DFT results

A vacant oxygen site complexed with a vacant oxygen site (Va_{O}–Va_{O}) in alpha-quartz GeO2 (P3_121, No. 152) (charge -1, spin 1/2, about C2 symmetry, nucleus: Ge with 3 O at 1.80 to 1.82 Å, 2.74 Å from the atom with the most spin, mean of 2 alike) was studied in DD-PBE0 on HSE06 geometries, where its CQ(⁷³Ge) equals 53.6 MHz and its N↑ − N↓ in the atom's Voronoi cell equals 0.207 electrons.